Simulation summary

DFT (r2SCAN) gives the (113) surface of Ac4Cu2Te3 (C2/m) a surface formation energy of 0.58 J/m^2.

HSEsol gives Ba24Sb7(BO3)8F (Cm) a V/N of 23.8 Å3/atom.

DFT (r2SCAN) predicts that the (301) surface of Ca3Lu2Ge5 (Pnma) has a work function φ of 2.74 eV.

DFT (r2SCAN) predicts that BaSF (Cmce) has a mass density of 4.38 g cm⁻³, an energy above the lowest-energy combination of other phases of 24 meV/atom and an E_coh per atom of 4.86 eV atom⁻¹.

hybrid DFT (HSE06) predicts that Sb2AsS2 (C2/m) has a theoretical smallest valence-to-conduction band separation at the same k-point of 0.88 eV.

r2SCAN+rVV10 predicts that Ca3Al2As4 (C2/c) has a mass density of 3.66 g cm⁻³, an energy above the lowest-energy combination of other phases of -23 meV/atom and an E_coh per atom of 4.08 eV atom⁻¹. When it is measured, the density is 3.71 g/cm³ (X-ray density, X-ray diffraction).

PBEsol, at the ground state's structure gives KGd3O2NI3 (Fmmm) an estimated depth of the Ce³⁺ 5d level below the conduction band edge of 0.15 eV.

DFT (r2SCAN) predicts that Rb2MgZn2Si2H10 (C2/c) has a bulk elastic modulus of 24 GPa.

HSE06+D3 gives W5Mo4S30 (P3) a heat of formation of -0.60 eV atom⁻¹.

HSE06+D3 gives ZnAlPS (R3m) a theoretical energy band gap of 2.95 eV.

DFT (r2SCAN) predicts that Ce4O5 (I4/m) has a largest local moment of 0.88 μB, a saturation magnetization of 0.00 T, an unsigned degree of spin polarisation at EF of 0.00 % and a ferromagnetic stabilization energy relative to the lowest competing magnetic order of -8 meV per magnetic atom.

DFT (r2SCAN) gives BaPbAl4O2(BO3)4 (P-1) a mass density of 3.93 g cm⁻³, an energy above the lowest-energy combination of other phases of 77 meV/atom and an E_coh per atom of 6.31 eV atom⁻¹.

DFT (r2SCAN) gives TaW7 (P4/mmm) (remark: 51% if the elements aren't told apart) a percentage of total facet area from the dominant form in the equilibrium morphology of 34 %.

DFT (r2SCAN) predicts that V2Ru (I4/mmm) has a mass density of 8.52 g cm⁻³, an energy above the lowest-energy combination of other phases of -10 meV/atom, an E_coh per atom of 5.57 eV atom⁻¹ and a total DOS at the Fermi energy of 0.67 per eV per atom.

DFT-PBEsol predicts that the (31-1) surface of Ce2Ta2C3 (C2/m) has a surface formation energy of 1.64 J/m^2.

r2SCANh gives TlCuMg23Cd7S32 (Cm) a theoretical energy band gap of 1.69 eV.

r2SCAN+U predicts that CaFeMoSb2(PO4)6 (P1) (remark: the magnetic order is undecided) has a magnetic moment of 0.00 μB/atom.

DFT (r2SCAN) predicts that CsTi15O6N12 (P-31m) has a magnetic moment of 0.00 μB/atom.

DFT (r2SCAN) gives the (01-18) surface of Ti2V2Mn3Co (R-3m) a surface formation energy of 2.11 J/m^2.

DFT (r2SCAN) predicts that W24N47Br (P1) has a heat of formation of -0.28 eV atom⁻¹.

DFT (r2SCAN) gives Ti4Hg2C2N (P-3m1) a bulk elastic modulus of 153 GPa.

DFT (r2SCAN) gives Ta5N6 (C2/m) (slab: large) an energy of hydrogen adsorption with the regularized-restored SCAN (r²SCAN) functional of -0.33 eV.

DFT (r2SCAN) gives SrSi4O9 (Ima2) a theoretical energy band gap of 5.28 eV.

DFT (r2SCAN) predicts that VSbO5 (Pnna) has a bulk elastic modulus of 60 GPa.

r2SCAN+rVV10 gives TlSnNb2S4 (P-3m1) a heat of formation of -1.00 eV atom⁻¹.

DFT (r2SCAN) gives the (111) surface of HoSnGe (Cmcm) a work function φ of 3.91 eV.

r2SCAN+rVV10 predicts that MgZn3Se4 (I-42m) has a magnetic moment of 0.00 μB/atom.

DFT (r2SCAN) predicts that Mg2SnSiN4 (I-42m) has a V/N of 12.1 Å3/atom.

r2SCAN+U gives Ba2NiNbO6 (R3m) (remark: the magnetic order is undecided) a largest local moment of 1.72 μB, a saturation magnetization of 0.09 T, an unsigned degree of spin polarisation at EF of 100 % and a ferromagnetic stabilization energy relative to the lowest competing magnetic order of 0.0 meV per magnetic atom.

r2SCAN+rVV10 predicts that AgCuZnSnTe4 (I-4) has an elongation of the equilibrium morphology of 1.08, a flatness of the equilibrium crystal shape of 1, a percentage of total facet area from the dominant form in the equilibrium morphology of 32 %, a weighted surface energy of the Wulff shape of 0.47 J/m^2, an energy of formation for a particle 5 nanometres in size of -0.123 eV atom⁻¹ and a Wulff shape sphericity Ψ of 0.96.

DFT (r2SCAN) gives LiIrAsP (P63mc) a heat of formation of -0.53 eV atom⁻¹.

DFT (r2SCAN) predicts that Hf5Si3 (I4/mcm) has a heat of formation of -0.74 eV atom⁻¹. As measured, Hf5Si3 (P63/mcm) has a formation enthalpy of -133.5 kcal/mol (298 K).